Computed values

amorphous InGaZnO4 (cooled at 3 K/ps), O atom (bonded to 3 Ga at 1.83 to 2.29 Å), defect-free, quenched sample 1 by HSE06 on r2SCAN geometries (remark: such values missed their lab check; a learned potential made the glass; the sign means little, as η is near 1) -> ¹⁷O quadrupolar coupling constant C_Q 4.66 MHz